First-principles data

Ca2Ag5Zn12 (R-3m, #166) by r2SCAN → calculated band-gap energy 0.0 eV
Pt2Zn3Sn2 (P63/mmc, #194) by r2SCAN → calculated band-gap energy 0.0 eV
Mg2Ag9Al4 (P-3m1, #164) by r2SCAN → calculated band-gap energy 0.0 eV
LiSb2F7 (Pnma, #62) by HSE06 → calculated band-gap energy 5.9 eV
Ag3Ge4Te8 (C2/m, #12) by r2SCAN+rVV10 → calculated band-gap energy 0.0 eV
C19H10BrCl3O (P-1, #2) by HSE06 → calculated band-gap energy 3.0 eV
Li2TlHgF8 (I-4m2) by r2SCAN → calculated band-gap energy 0.7 eV
Ca3Al3SbSi2O14 (P321, #150) by HSE06 → calculated band-gap energy 6.0 eV
SrMgIrO6 (P312) by HSE06 → calculated band-gap energy 0.7 eV
Li2Dy2ZrS6 (C2/m, #12) by HSE06 (remark: 4f levels left out) → calculated band-gap energy 2.5 eV
SrMn4O8 (R-3m, #166) by HSE06 → calculated band-gap energy 0.7 eV
La4Pd3Te8 (P-4m2, #115) by r2SCAN+rVV10 → calculated band-gap energy 0.0 eV
MoIr2Pt (Ama2, #40) by r2SCAN → calculated band-gap energy 0.0 eV
Ba3FeSb2O6 (C2/m) by HSE06 → calculated band-gap energy 0.0 eV
Na2SrCeTe4 (P2/m) by HSE06 → calculated band-gap energy 1.1 eV
Ti6ON (P-31c) by r2SCAN → calculated band-gap energy 0.0 eV